DFT results

Formula & System & Functional & Remark & Result \\
\hline
AsGaIn≡As• centre near the interface of Al$_2$O$_3$ on As-terminated In$_{0.5}$Ga$_{0.5}$As(001) & 1.3 Å into the In0.5Ga0.5As from interface 1, the upper As-terminated (001) face of In0.5Ga0.5As against Al2O3, total charge 0, reaction: As-H + H2O → As-OH + H2 & HSE06 & one path at one site in one model; an end point may not be fully relaxed; not checked against measurements & energy of the initial state relative to the neutral passivated site alone and H2O in the gas -0.18 eV; energy of the final state relative to the neutral passivated site alone and H2O in the gas 0.38 eV \\
Si4O5N2 on Si(001) & Si dangling bond (backed by three Si, a model of the Pb1 centre) near the interface, 1.0 Å into the Si from interface 2, total charge 0, reaction: among the atoms of Si-F + H2O, a step that breaks Si-F and Si-O and forms Si-O and Si-F & HISS & one path at one site in one model; not checked against measurements & energy of the initial state relative to the neutral passivated site alone and H2O in the gas -0.20 eV; energy of the final state relative to the neutral passivated site alone and H2O in the gas 0.76 eV \\
gallium dangling bond back-bonded to three nitrogen atoms near the interface of SiO$_2$ on polar GaN faces & 0.7 Å into the GaN from interface 1, the Ga face, (0001), of GaN against SiO2, total charge 0, reaction: Ga-H + H2O → Ga-OH + H2 & HSE06 & one path at one site in one model; the molecule starts bonded to another atom; an end point may not be fully relaxed; not checked against measurements & energy of the initial state relative to the neutral passivated site alone and H2O in the gas -1.59 eV \\
undercoordinated Si atom with three Si neighbours near the interface of a HfO$_2$/SiO$_2$ stack on Si(001) & 0.6 Å into the Si from interface 4, the lower (001) face of Si against SiO2, total charge 0, reaction: Si-H + H2O → Si-OH + H2 & HSE06 & one path at one site in one model; an end point may not be fully relaxed; the path dips below its start; not checked against measurements & energy of the initial state relative to the neutral passivated site alone and H2O in the gas 0.43 eV \\